Task: estimate the rev-vdW-DF2 result for HBr* on TiSi2(131) (C54 phase, Si/Ti termination, cell with a < b < c) (remark: this method missed its lab check on binding energies; some starts fell apart, so it may be short-lived).
Answer: harmonic Gibbs free energy of adsorption at 10 Pa and 200 °C 0.35 eV, harmonic Gibbs free energy of adsorption at 10 Pa and 300 °C 0.56 eV and harmonic Gibbs free energy of adsorption at 10 Pa and 400 °C 0.76 eV

Q: What does rev-vdW-DF2 give for Al(C2H5)2(acac) adsorbed on Al/Cu-terminated θ-CuAl2(101) (acac: acetylacetonate) (remark: this method missed its lab check on binding energies)?
A: The harmonic Gibbs free energy of adsorption at 10 Pa and 200 °C is 0.35 eV, the harmonic Gibbs free energy of adsorption at 10 Pa and 300 °C is 0.68 eV and the harmonic Gibbs free energy of adsorption at 10 Pa and 400 °C is 1.01 eV.

Q: What does RPBE//rev-vdW-DF2 give for HCHO on the (001) face of Al/Cu-terminated η2-CuAl in the b < c < a setting (remark: the same calculation in rev-vdW-DF2 missed its lab check on binding energies)?
A: The harmonic Gibbs free energy of adsorption at 10 Pa and 200 °C is -0.31 eV, the harmonic Gibbs free energy of adsorption at 10 Pa and 300 °C is -0.06 eV and the harmonic Gibbs free energy of adsorption at 10 Pa and 400 °C is 0.19 eV.

Task: estimate the optB88-vdW//rev-vdW-DF2 result for Al(acac)(CH3)2 adsorbed on Mo(111) (acac: acetylacetonate) (remark: the same calculation in rev-vdW-DF2 missed its lab check on binding energies).
Answer: harmonic Gibbs free energy of adsorption at 10 Pa and 200 °C -1.72 eV, harmonic Gibbs free energy of adsorption at 10 Pa and 300 °C -1.38 eV and harmonic Gibbs free energy of adsorption at 10 Pa and 400 °C -1.05 eV

Q: What does r²SCAN+rVV10//rev-vdW-DF2 give for IrO3 adsorbed on the Ir (100) facet (remark: the same calculation in rev-vdW-DF2 missed its lab check on binding energies; some starts fell apart, so it may be short-lived)?
A: The harmonic Gibbs free energy of adsorption at 10 Pa and 200 °C is -2.93 eV, the harmonic Gibbs free energy of adsorption at 10 Pa and 300 °C is -2.63 eV and the harmonic Gibbs free energy of adsorption at 10 Pa and 400 °C is -2.34 eV.

Task: estimate the optB88-vdW//rev-vdW-DF2 result for AlFI2 adsorbed on the Al-terminated Ni2Al3(10-11) surface (remark: the same calculation in rev-vdW-DF2 missed its lab check on binding energies).
Answer: harmonic Gibbs free energy of adsorption at 10 Pa and 200 °C -1.53 eV, harmonic Gibbs free energy of adsorption at 10 Pa and 300 °C -1.27 eV and harmonic Gibbs free energy of adsorption at 10 Pa and 400 °C -1.01 eV

Task: estimate the optB88-vdW//rev-vdW-DF2 result for (CH3)3CNH2 adsorbed on the Pt (111) facet (remark: the same calculation in rev-vdW-DF2 missed its lab check on binding energies).
Answer: harmonic Gibbs free energy of adsorption at 10 Pa and 200 °C -0.28 eV, harmonic Gibbs free energy of adsorption at 10 Pa and 300 °C -0.02 eV and harmonic Gibbs free energy of adsorption at 10 Pa and 400 °C 0.24 eV

Task: estimate the r²SCAN+rVV10//rev-vdW-DF2 result for Al(C2H5)I2 adsorbed on Al-terminated D023-ZrAl3(110) (remark: the same calculation in rev-vdW-DF2 missed its lab check on binding energies; some starts fell apart, so it may be short-lived).
Answer: harmonic Gibbs free energy of adsorption at 10 Pa and 200 °C -0.87 eV, harmonic Gibbs free energy of adsorption at 10 Pa and 300 °C -0.59 eV and harmonic Gibbs free energy of adsorption at 10 Pa and 400 °C -0.31 eV

Task: estimate the r²SCAN+rVV10//rev-vdW-DF2 result for CH3I on ZrSi2(021) (axes c < a < b), Si termination (remark: the same calculation in rev-vdW-DF2 missed its lab check on binding energies).
Answer: harmonic Gibbs free energy of adsorption at 10 Pa and 200 °C 0.39 eV, harmonic Gibbs free energy of adsorption at 10 Pa and 300 °C 0.61 eV and harmonic Gibbs free energy of adsorption at 10 Pa and 400 °C 0.83 eV

Task: estimate the optB88-vdW//rev-vdW-DF2 result for Ni(tmeda)Cl2 adsorbed on Al-terminated NiAl(100) (tmeda: tetramethylethylenediamine) (remark: the same calculation in rev-vdW-DF2 missed its lab check on binding energies; some starts fell apart, so it may be short-lived).
Answer: harmonic Gibbs free energy of adsorption at 10 Pa and 200 °C -3.95 eV, harmonic Gibbs free energy of adsorption at 10 Pa and 300 °C -3.67 eV and harmonic Gibbs free energy of adsorption at 10 Pa and 400 °C -3.39 eV

Q: What does optB88-vdW//rev-vdW-DF2 give for PF3(ads) on RuAl(110) with Al/Ru termination (remark: the same calculation in rev-vdW-DF2 missed its lab check on binding energies)?
A: The harmonic Gibbs free energy of adsorption at 10 Pa and 200 °C is -0.75 eV, the harmonic Gibbs free energy of adsorption at 10 Pa and 300 °C is -0.50 eV and the harmonic Gibbs free energy of adsorption at 10 Pa and 400 °C is -0.26 eV.

Task: estimate the optB88-vdW//rev-vdW-DF2 result for SiH3CH2CHCH2(ads) on CoSi2(110) with Co/Si termination (remark: the same calculation in rev-vdW-DF2 missed its lab check on binding energies).
Answer: harmonic Gibbs free energy of adsorption at 10 Pa and 200 °C -0.08 eV, harmonic Gibbs free energy of adsorption at 10 Pa and 300 °C 0.21 eV and harmonic Gibbs free energy of adsorption at 10 Pa and 400 °C 0.49 eV

Task: estimate the optB88-vdW//rev-vdW-DF2 result for Al(Me-amd)(CH3)2 adsorbed on Al/Rh-terminated RhAl(110) (Me-amd: N,N'-dimethylacetamidinate) (remark: the same calculation in rev-vdW-DF2 missed its lab check on binding energies).
Answer: harmonic Gibbs free energy of adsorption at 10 Pa and 200 °C -0.05 eV and harmonic Gibbs free energy of adsorption at 10 Pa and 300 °C 0.29 eV

Task: estimate the rev-vdW-DF2 result for the MoO2Br adsorbate on a Mo/Si-terminated (110) slab of tetragonal MoSi2 (remark: this method missed its lab check on binding energies).
Answer: harmonic Gibbs free energy of adsorption at 10 Pa and 200 °C -3.17 eV, harmonic Gibbs free energy of adsorption at 10 Pa and 300 °C -2.87 eV and harmonic Gibbs free energy of adsorption at 10 Pa and 400 °C -2.58 eV